Computed values

With HSE, we obtain for the O–Nb complex (Oᵢ–Nb_Hf) in monoclinic hafnium oxide (P2₁/c) (ground-state structure at each charge state q) (remark: not checked against measurements) an Ω_rel for q = -2 with EF at the valence-band maximum of 0.8 Å3 and a relaxation volume ΔV_rel of the -2 charge state, Fermi energy at the conduction band edge of 0.7 Å3.